r2SCAN predicts that hexagonal MnSn (P6/mmm) has a ρ × λ (worst axis) of 33.4 ×10⁻¹⁶ Ω m².
r2SCAN gives monoclinic Ag3Ba3Sn (C2/m) a ρ × λ (worst axis) of 130 ×10⁻¹⁶ Ω m².
r2SCAN predicts that orthorhombic AuY3Zn (Cmcm) has a ρ × λ (worst axis) of 35.6 ×10⁻¹⁶ Ω m².
r2SCAN predicts that orthorhombic Mg2PtSc (Cmcm) has a ρ × λ (worst axis) of 23.7 ×10⁻¹⁶ Ω m².
r2SCAN gives tetragonal Nb5P4 (I4/m) a ρ × λ (worst axis) of 42.0 ×10⁻¹⁶ Ω m².
r2SCAN predicts that orthorhombic Mg6MnRh5 (Cmmm) has a ρ × λ (worst axis) of 19.5 ×10⁻¹⁶ Ω m².
r2SCAN gives rhombohedral Ir3La4 (R-3m) a ρ × λ (worst axis) of 31.6 ×10⁻¹⁶ Ω m².
r2SCAN predicts that Pd3CuGa4 (R3) has a ρ × λ (worst axis) of 22.8 ×10⁻¹⁶ Ω m².
r2SCAN predicts that monoclinic F6K3Zn (P2_1/c) has a ρ × λ (worst axis) of 113 ×10⁻¹⁶ Ω m² and a current spin polarisation P of -100 %.
r2SCAN gives hexagonal Hg2Na (P6/mmm) a ρ × λ (worst axis) of 15.5 ×10⁻¹⁶ Ω m².
r2SCAN gives Mg2Pd3Zn2 (Cmmm) a ρ × λ (worst axis) of 13.6 ×10⁻¹⁶ Ω m².
r²SCAN+rVV10 gives orthorhombic Ag3Cl6Na (Cmmm) a ρ × λ (worst axis) of 129 ×10⁻¹⁶ Ω m².
r2SCAN gives FeCo4 (C2/m) a ρ × λ (worst axis) of 7.38 ×10⁻¹⁶ Ω m² and a current spin polarisation P of 57 %.
r2SCAN predicts that hexagonal B2In3Rh6Sn2 (P-62m) has a ρ × λ (worst axis) of 29.5 ×10⁻¹⁶ Ω m².
r2SCAN predicts that LaGa3 (C2/m) has a ρ × λ (worst axis) of 66.5 ×10⁻¹⁶ Ω m².
r2SCAN gives trigonal Mg2NbRh3 (P-3m1) a ρ × λ (worst axis) of 40.8 ×10⁻¹⁶ Ω m².
r2SCAN predicts that rhombohedral Cu3Ir (R-3m) has a ρ × λ (worst axis) of 10.6 ×10⁻¹⁶ Ω m².
r2SCAN gives tetragonal BiIn2Pd9 (P4/mmm) a ρ × λ (worst axis) of 19.0 ×10⁻¹⁶ Ω m².
r2SCAN predicts that tetragonal Ag4Al8Y (I4/mmm) has a ρ × λ (worst axis) of 19.3 ×10⁻¹⁶ Ω m².
r2SCAN predicts that La5Pt2Sb (I4/mcm) has a ρ × λ (worst axis) of 44.6 ×10⁻¹⁶ Ω m² and a current spin polarisation P of 9 %.
r2SCAN gives orthorhombic ordered Hf2.5Zr2.5Sb3 (Amm2) a ρ × λ (worst axis) of 32.7 ×10⁻¹⁶ Ω m² and a current spin polarisation P of -17 %.
r2SCAN gives orthorhombic Mo5W (Cmmm) a ρ × λ (worst axis) of 7.63 ×10⁻¹⁶ Ω m².
r2SCAN predicts that V5B2S (I4/mcm) has a ρ × λ (worst axis) of 12.6 ×10⁻¹⁶ Ω m².
r2SCAN predicts that orthorhombic C2SiZr4 (Cmcm) has a ρ × λ (worst axis) of 25.8 ×10⁻¹⁶ Ω m².
r2SCAN predicts that orthorhombic Pd2PtZn2 (Cmmm) has a ρ × λ (worst axis) of 13.0 ×10⁻¹⁶ Ω m².
r2SCAN gives tetragonal AlBaIn2Zn (I-4m2) a ρ × λ (worst axis) of 25.8 ×10⁻¹⁶ Ω m².
r2SCAN gives tetragonal Pd4Si2Sr (P4_2/mnm) a ρ × λ (worst axis) of 15.4 ×10⁻¹⁶ Ω m².
r2SCAN predicts that monoclinic Co2NiPt8 (C2/m) has a ρ × λ (worst axis) of 15.3 ×10⁻¹⁶ Ω m² and a current spin polarisation P of 5 %.
r2SCAN gives tetragonal GaMnRh6 (P4/mmm) a ρ × λ (worst axis) of 13.0 ×10⁻¹⁶ Ω m².
r2SCAN gives MgAu2Zn (I-4m2) a ρ × λ (worst axis) of 17.6 ×10⁻¹⁶ Ω m².
r2SCAN gives Rh2ZrSn (I4/mmm) a ρ × λ (worst axis) of 42.7 ×10⁻¹⁶ Ω m².
r2SCAN gives monoclinic AlGe3Ni4 (Cm) a ρ × λ (worst axis) of 17.4 ×10⁻¹⁶ Ω m².